Task: estimate the rev-vdW-DF2 result for NbS2 (P-6m2).
Answer: density of states N(E) averaged over approximately EF ± 0.2 eV 0.892 states/eV per atom and Fermi-surface average of vF 2.363 10⁵ m/s

Task: estimate the r2SCAN result for K2Fe2AlGaH12 (C2) (+3% biaxial strain in the (001) plane, other dimensions held).
Answer: strain energy Es 5.656 meV/atom and average in-plane stress (σxx + σyy)/2 (tensile > 0) 3.016 GPa